Computed values

Crystal  Space group  Method  Calculated minimum direct band gap [eV]  Calculated band gap including spin-orbit coupling [eV]
K5LiIn2NHS5  P-1  HSE  3.36  3.34
ZrBeN₂  P3m1, #156  HSE  3.61  2.95